Crystal, Symmetry, Case, Method, Work function [eV]
SmAu2Si2, I4/mmm, (101) surface, r²SCAN, 3.27
orthorhombic Ho2Pt, "Pnma, #62", (001) surface, r²SCAN, 2.87
tetragonal Lu2Ru, "I4/mmm, #139", (001) surface, r²SCAN, 3.25
tetragonal Nb3Se2, "I4/mmm, #139", (001) surface, r2SCAN+rVV10, 4.05
tetragonal NbZnAlGe, "I-4m2, #119", (112) surface, GGA-PBEsol, 4.50
trigonal Pt2B, "P-3m1, #164", (01-11) surface, r2SCAN+rVV10, 5.45
orthorhombic MnAl, "Pmma, #51", (111) surface, r²SCAN, 4.44
RbNi4Pb4Bi8, P21, "(100) surface, no spin", r²SCAN, 3.65
orthorhombic MnP, "Pnma, #62", (101) surface, r²SCAN, 4.96
YBi2Cu3O3Se3, Pmmn, (302) surface, r²SCAN, 3.76
tetragonal MnFeAl2, "I4/mmm, #139", (112) surface, r²SCAN, 4.62
rhombohedral Y2Zr4C5F2, "R-3m, #166", (0001) surface, r2SCAN+rVV10, 4.10